crystal, space group, system, theory, remark, isotropic ¹⁷O hyperfine coupling a [MHz], axial ¹⁷O hyperfine coupling b (A∥ = a + 2b) [MHz]
monoclinic ZrO2, P2_1/c, "scandium-scandium pair (Sc_Zr–Sc_Zr), charge -1, spin 1/2, about C1 symmetry, nucleus: O with 2 Sc at 2.15 to 2.19 Å and 1 Zr at 2.24 Å, with the most spin", r2SCAN on HSE06 geometries, this charge is never the stable one; in a test radical the isotropic part was over 25% off the all-electron value, -88.3, -115
monoclinic HfO2, -, "indium-nitrogen pair (In_Hf–N_O), charge +1, spin 1/2, on the O site with 3 Hf at a mean 2.08 Å, about C1 symmetry, nucleus: O with 3 Hf at 2.05 to 2.11 Å, 2.7 Å from the atom with the most spin", r2SCAN on HSE06 geometries, in a test radical the isotropic part was over 25% off the all-electron value, -11.1, -5.70